DFT results

TiN(111), with a full layer of F in the places of the next N, surface Ti atom (bonded to 3 N and 3 F; 1.3 Å below the surface's top heavy atom; one of 12 alike)
functional: PBEsol ΔSCF on r²SCAN+rVV10 geometries
remark: its lab check passed, but had no case like this; an idealized termination; its calibration, in a metal, may not carry over
Ti 2p3/2 BE (vs. E_F, one-point calibration to experiment): 454.60 eV